Computed values

CuAgSe (P63/mmc, #194) was studied in r²SCAN, where its optical reflectivity at a wavelength of 589 nm equals 39.58 %, its index of refraction at 589 nm equals 3.960, its extinction coefficient at 589 nm equals 1.270, its index of refraction at 193 nm equals 1.820 and its extinction coefficient at 193 nm equals 2.128.
Within r²SCAN, TaTi5Sb2 (P-4m2, #115) (+1% uniaxial strain parallel to [001]) (remark: doubtful: the average over energy may be far from the value at the Fermi level itself, and can even change the other way) is found to have a density of states within about 0.2 eV of the Fermi energy of 1.484 states/eV per atom.
Within PET-OMat-S (machine-learned potential), PbEr3B (Pm-3m, #221) is found to have a K0 of 65 GPa.
Al5P2As2Sb (C2, #5) was studied in r²SCAN, where its ΔHf equals -0.58 eV atom⁻¹.
Within LDA, MoCo3Si2 (P4/mmm) is found to have a density of states within about 0.2 eV of the Fermi energy of 1.028 states/eV per atom and a maximum local spin moment of 0.000 μB.
BiInK2I6 (R3, #146) was studied in HSE, where its mean atomic volume equals 48.2 Å³ per atom.
Within PET-OMAD-S (machine-learned potential), Al3B3Sb4As2 (P3m1, #156) is found to have a lowest ω_opt(Γ) (< 0 if imaginary) of 28.13 cm-1.
Ni3IrZr2Si4 (P-4m2, #115) (-0.5% equibiaxial strain in (001)) was studied in GGA-PBEsol, where its calculated band-gap energy equals 0.00 eV.